First-principles data

Task: estimate the DFT-PBE result for monoclinic ordered Cd0.4Hg0.2Zn0.4S [No. 8] (+0.5% uniaxial strain along [010]).
Answer: longest distance from Zn to its first shell of neighbours 2.404 Å and mean transverse strain -0.159 %